Simulation summary

When an I atom (bonded to Al of the surface) of reacted TiI4 (split into I3Ti (on Al and O) and I (on Al)) on Al2O3(0001) (α phase, clean surface) (adsorbed at a surface density of 0.73 × 10¹⁴ per cm²) is calculated with r²SCAN ΔSCF on r²SCAN+rVV10 geometries (remark: its lab check passed, but had no case like this; other products may be lower), the I 3d5/2 binding energy (referenced to the vacuum level of the adsorbate-free surface, calibrated to one measured line) is 623.57 eV.